DFT results

Q: What does DFT (r2SCAN) give for AgHg3F7 in C2/m?
A: The electron band mass is 0.38 m_0.

Task: estimate the r2SCAN+rVV10 result for Bi4Zr in I-42m, No. 121.
Answer: cell volume per atom 30.1 Å^3/atom

Task: estimate the DFT (r2SCAN) result for AgCa2Sn4Zn3 in P-4m2, No. 115.
Answer: cell volume per atom 23.6 Å^3/atom

Task: estimate the DFT (r2SCAN) result for ScPd3 in P63/mmc.
Answer: plasma energy 3.57 eV, RMS Fermi velocity 4.98 ×10⁵ m/s, product of electrical resistivity ρ and carrier mean free path λ 21.6 ×10⁻¹⁶ Ω m², minimum plasma frequency 3.40 eV, ħω_p (max) 3.89 eV and ρ × λ (best axis) 15.7 ×10⁻¹⁶ Ω m²

Task: estimate the r2SCAN+rVV10 result for GaSe2Te in P1, No. 1.
Answer: electron band mass 0.54 m_0

Q: What does r2SCAN+U give for F6NaNpRb in P-31c, No. 163?
A: The per-atom electron population of the occupied F(2p) states is 5.6 and the normalized first moment of the occupied F 2p projected density of states about the VBM is -3.56 eV.

Task: estimate the DFT (r2SCAN) result for Cr2Mn in Cmcm.
Answer: theoretical energy band gap 0.00 eV

Q: What does DFT (r2SCAN) give for AcBe2CsF8 in R-3, No. 148?
A: The theoretical minimum direct band gap with spin-orbit coupling is 7.25 eV.

Q: What does DFT (r2SCAN) give for BiMgO12P3Ti in R3c, No. 161?
A: The B/G ratio is 1.78, the longitudinal sound velocity vL is 6.69 km/s, the transverse speed of sound is 3.79 km/s, the average acoustic velocity is 4.22 km/s, the θD is 542 K and the minimum lattice thermal conductivity κ_min is 1.5 W m-1 K-1.

Q: What does DFT (r2SCAN) give for CrTe4V2 in C2/m, No. 12?
A: The D(EF) with spin-orbit interaction is 0.39 per eV per atom.

Q: What does DFT (r2SCAN) give for Hf3PtC in Cmcm?
A: The ε2^inter(0.5 eV) is 50, the ε2^inter(0.75 eV) is 49, the ε2^inter(1 eV) is 34, the ε2^inter(1.25 eV) is 30, the ε2^inter(1.5 eV) is 26 and the ε2^inter(2 eV) is 18.

Task: estimate the DFT (r2SCAN) result for FeSi2Zr in Cmce, No. 64.
Answer: enthalpy of formation -0.61 eV per atom